Computed values

With LAK on r2SCAN geometries, we obtain for an H atom (neighbours Ga at 1.53 Å (which has 3 O); nearest O at 2.24 and 2.69 Å) at an O vacancy holding two H (charge 0; as two H on metals; the missing O was bonded to 2 In and 1 Zn; nearest metals In at 2.0 Å, In at 2.1 Å, Zn at 2.2 Å, Ga at 2.9 Å and Zn at 3.3 Å) in amorphous phase of InGaZnO₄ (3 K/ps quench) (remark: such values missed their lab check, which had only other elements; a learned potential made the glass) a quadrupole coupling C_Q of ²H of 0.089 MHz and a field-gradient asymmetry η of 0.06.